DFT results

With PET-MAD-S 1.6 (machine-learned potential), we obtain for HfZr2Nb2N5 (space group R3m) an elastic constant C44 of 159.1 GPa, a Poisson's ratio (Hill average) of 0.281, a longitudinal speed of sound in a polycrystal of 6.521 km/s, a transverse speed of sound in a polycrystal of 3.596 km/s and an elastic Debye temperature of 527.8 K.
Calculations on LaTiAsO6 (space group P312) with SevenNet-l3i5 (machine-learned potential) yield an elastic constant C44 of 49.96 GPa, a Poisson's ratio (Hill average) of 0.327, a longitudinal speed of sound in a polycrystal of 6.361 km/s, a transverse speed of sound in a polycrystal of 3.223 km/s and an elastic Debye temperature of 458.1 K.
Calculations on ordered InP<sub>0.5</sub>As<sub>0.5</sub> (space group R3m) with GFN1-xTB (tight binding) yield an elastic constant C44 of 14.94 GPa, a Poisson's ratio (Hill average) of 0.362, a Vickers hardness (empirical estimate) of 2.739 GPa, a longitudinal speed of sound in a polycrystal of 4.053 km/s, a transverse speed of sound in a polycrystal of 1.884 km/s and an elastic Debye temperature of 209.9 K.
Calculations on Hg<sub>6</sub>S<sub>5</sub>Te (space group P3m1) with Stillinger-Weber (force field) yield an elastic constant C44 of 19.48 GPa, a Poisson's ratio (Hill average) of 0.352, a longitudinal speed of sound in a polycrystal of 3.405 km/s, a transverse speed of sound in a polycrystal of 1.629 km/s and an elastic Debye temperature of 183.4 K.
Calculations on PtCoNi<sub>6</sub> (space group P4/mmm) with PET-OMat-S (machine-learned potential) yield an elastic constant C44 of 123.4 GPa, a Poisson's ratio (Hill average) of 0.306, a longitudinal speed of sound in a polycrystal of 5.430 km/s, a transverse speed of sound in a polycrystal of 2.873 km/s and an elastic Debye temperature of 424.1 K.
With SevenNet-l3i5 (machine-learned potential), we obtain for ordered Mg<sub>0.5</sub>Zn<sub>0.5</sub>SnO<sub>3</sub> (space group R3) an elastic constant C44 of 41.88 GPa, a Poisson's ratio (Hill average) of 0.323, a longitudinal speed of sound in a polycrystal of 6.040 km/s, a transverse speed of sound in a polycrystal of 3.086 km/s and an elastic Debye temperature of 451.7 K.
With PET-MAD-S 1.6+D3(BJ) (machine-learned potential), we obtain for ScAl<sub>2</sub>F<sub>9</sub> (space group P4/mmm) an elastic constant C44 of 32.95 GPa, a Poisson's ratio (Hill average) of 0.275, a longitudinal speed of sound in a polycrystal of 8.405 km/s, a transverse speed of sound in a polycrystal of 4.684 km/s and an elastic Debye temperature of 654.8 K.
Calculations on LiAg<sub>2</sub>Al (space group Fm-3m) (cell parameters taken from LiAg<sub>2</sub>In) with PBE yield an elastic constant C44 of 34.24 GPa, a Poisson's ratio (Hill average) of 0.243, a longitudinal speed of sound in a polycrystal of 3.300 km/s, a transverse speed of sound in a polycrystal of 1.924 km/s and an elastic Debye temperature of 240.7 K.
Calculations on ordered Sc<sub>0.5</sub>In<sub>0.5</sub>N (space group R-3m) with SevenNet-l3i5 (machine-learned potential) yield an elastic constant C44 of 67.49 GPa, a Poisson's ratio (Hill average) of 0.298, a longitudinal speed of sound in a polycrystal of 6.681 km/s, a transverse speed of sound in a polycrystal of 3.586 km/s and an elastic Debye temperature of 515.9 K.
Calculations on Tl3As5O9 (space group P31m) with SevenNet-l3i5 (machine-learned potential) yield an elastic constant C44 of 2.09 GPa, a Poisson's ratio (Hill average) of 0.240, a longitudinal speed of sound in a polycrystal of 1.225 km/s, a transverse speed of sound in a polycrystal of 0.716 km/s and an elastic Debye temperature of 83.66 K.
With PBE, we obtain for Cu (space group Fm-3m) an elastic constant C44 of 79.13 GPa, a Poisson's ratio (Hill average) of 0.338, a longitudinal speed of sound in a polycrystal of 4.855 km/s, a transverse speed of sound in a polycrystal of 2.405 km/s and an elastic Debye temperature of 351.1 K. As measured, it has a C44 of 75.8 GPa (fcc, single crystal, 298 K), a Poisson's ratio of 0.34 (fcc, 298 K), a longitudinal speed of sound of 5010 m/s (298 K, rolled), a transverse speed of sound of 2325 m/s (293 K) and a Debye temperature of 343 K (low-temperature value).
With PET-OMat-S (machine-learned potential), we obtain for HfTi<sub>6</sub>C<sub>7</sub> (space group R-3m) an elastic constant C44 of 167.7 GPa, a Poisson's ratio (Hill average) of 0.225, a longitudinal speed of sound in a polycrystal of 8.564 km/s, a transverse speed of sound in a polycrystal of 5.099 km/s and an elastic Debye temperature of 766.1 K.
Calculations on TiZn<sub>2</sub> (space group Fd-3m) with PBEsol yield an elastic constant C44 of 73.29 GPa, a largest spin moment on one atom of 0.805 μB, a Poisson's ratio (Hill average) of 0.250, a longitudinal speed of sound in a polycrystal of 5.649 km/s, a transverse speed of sound in a polycrystal of 3.260 km/s and an elastic Debye temperature of 442.4 K.
With MACE-MPA-0 (machine-learned potential), we obtain for Mg2Zn5O7 (space group R3m) an elastic constant C44 of 37.61 GPa, a Poisson's ratio (Hill average) of 0.344, a longitudinal speed of sound in a polycrystal of 6.280 km/s, a transverse speed of sound in a polycrystal of 3.065 km/s and an elastic Debye temperature of 443.3 K.
Calculations on Al<sub>5</sub>P<sub>3</sub>N<sub>2</sub> (space group R3m) with PET-MAD-S 1.6 (machine-learned potential) yield an elastic constant C44 of 55.59 GPa.
With PET-OMAD-S (machine-learned potential), we obtain for W<sub>4</sub>Ti (space group I4/m) an elastic constant C44 of 94.65 GPa, a Poisson's ratio (Hill average) of 0.334, a longitudinal speed of sound in a polycrystal of 4.724 km/s, a transverse speed of sound in a polycrystal of 2.358 km/s and an elastic Debye temperature of 315.1 K.